Computed values

Q: What does PBE+D3(BJ) give for a sheet of HfSnSe2Te2 in Pm (2 layers)?
A: The cleavage energy is 0.37 J/m².

Q: What does GGA-PBEsol give for Nb$_{2}$AsP in #7?
A: The lattice constant a is 4.785 Å, the lattice constant b is 4.783 Å and the lattice constant c is 6.194 Å.

Task: estimate the GGA-PBEsol result for Bi substituting for Ge (Bi$_\text{Ge}$) (site 1 of 4) in GeSi$_{2}$ in #156 (1 in 12) (remark: doubtful: it includes the strain energy of another functional's geometry).
Answer: substitution energy 1.56 eV

Task: estimate the r²SCAN result for a thin film exposing the (11$\bar{2}$0) face of calcium silicide CaSi$_{2}$ (about 8 Å thick, with Ba for the outermost Ca).
Answer: theoretical band gap 0.00 eV

Q: What does SevenNet-0 (machine-learned potential) give for the (110) surface of MnFePdNi in P4mm (7.6 Å film)?
A: The surface energy is 1.21 J/m².

Q: What does LAK give for Br substituting for Se (Br$_\text{Se}$) in Al$_{2}$SeS in #187 (1 in 8)?
A: The net spin moment of the cell is 1 μB and the largest spin moment on one atom is 0.055 μB.

Q: What does PET-OMat-S (machine-learned potential) give for NaLiTaNbS6 in R3?
A: The highest zone-centre vibration of the computed cell is 445.2 cm⁻¹.

Task: estimate the PBE+D3(BJ) result for a 2D slab of Cu$_{2}$STe in #99 (4 layers).
Answer: density of states within about 0.2 eV of the Fermi level 0.617 states/eV per atom